[GGA-PBE] GeSeSnTe (No. 8), superlattice with a 2 + 2 repeat: average distance between Te and its 3 nearest neighbours = 3.032 Å, average distance between Se and its 3 nearest neighbours = 2.742 Å